First-principles data

RPBE at r²SCAN's lattice gives the complex formed by H in an interstitial position and H in an interstitial position in A-La2O3 (0 charge state, C_2h symmetry) a hydrogen–hydrogen bond distance in the defect centre of 0.750 Å.